Computed values

Crystal  Symmetry  Theory  Remark  Energy of mixing from Sc3Ru2Tl and Sc3Ir2Tl in the P4/mmm structure [meV/atom]
Sc6Ir3RuTl2  I4mm  vdW-DF  doubtful: it includes the strain energy of another functional's geometry  -11.28